{"compound": "Ba2Pt4InSn", "space_group": "P-3m1", "method": "DFT-r2SCAN", "length of lattice vector a [Å]": 4.624, "length of lattice vector c [Å]": 11.20}
{"compound": "Mo2Se3Te", "space_group": "P-1, No. 2", "method": "r2SCAN+SOC", "density of states within about 0.4 eV of the Fermi energy [states/eV per atom]": 0.270}